DFT results

a-HfO2 slab with 6.7 surface OH per nm², reaction O-[C5H10F3Si]* + Hf(NMe2)4 → O-Hf(NMe2)3* + [C5H10F3Si]NMe2 (Hf(NMe2)4 = tetrakis(dimethylamido)hafnium) at a full inhibitor layer of (dimethylamino)dimethyl(3,3,3-trifluoropropyl)silane (bound by SiMe2(C2H4CF3)(NMe2) + H* → SiC5H10F3* + C2H7N; 1.7 per nm²), less one molecule per cell,, 1.19 nm² cell; r2SCAN+rVV10 (remark: an unconfirmed saddle; one patch of a glass that a learned potential made); dTS(Si–N), reacting atoms 1.89 angstrom; dTS(Hf–O), reacting atoms 2.04 angstrom; dTS(Si–O), reacting atoms 2.39 angstrom; dTS(Hf–N), reacting atoms 2.35 angstrom
bare TiN(100) slab, reaction [C6H6N]* + Si2Cl6 → Cl* + [C6H6N]Si(SiCl3)Cl2 at a full inhibitor layer of aniline (bound by aniline → C6H6N* + ½ H2; 4.5 per nm²), 1.78 nm² cell; r2SCAN+rVV10; dTS(Si–N), reacting atoms 2.56 angstrom; dTS(Cl–Ti), reacting atoms 3.14 angstrom; dTS(Si–Cl), reacting atoms 2.12 angstrom
a-SiO2 slab with 4.1 surface OH per nm², reaction O-[C3H9Si]* + Mn(iPr-amd)2 → O-Mn(iPr-amd)* + [C3H9Si]iPr-amd (Mn(iPr-amd)2 = bis(N,N'-diisopropylacetamidinato)manganese) at a full inhibitor layer of (dimethylamino)trimethylsilane (bound by SiMe3(NMe2) + H* → SiC3H9* + C2H7N; 2.8 per nm²), less one molecule per cell,, 1.45 nm² cell; r2SCAN+rVV10 (remark: an unconfirmed saddle; one patch of a glass that a learned potential made; the slab has a lower form); dTS(Si–N), reacting atoms 2.54 angstrom; dTS(Mn–O), reacting atoms 3.27 angstrom; dTS(Si–O), reacting atoms 1.85 angstrom; shorter reacting Mn-N distance at the transition state 2.13 angstrom; longer reacting Mn-N distance at the transition state 2.16 angstrom